molybdenum(001) surface, film thickness 4.7 Å / DFT (LDA) (remark: doubtful: it includes the strain energy of another functional's geometry) / surface energy 3.91 J/m2 [lab value: Mo (Im-3m): mean surface energy 1.96 J/m² (solid at melting point)]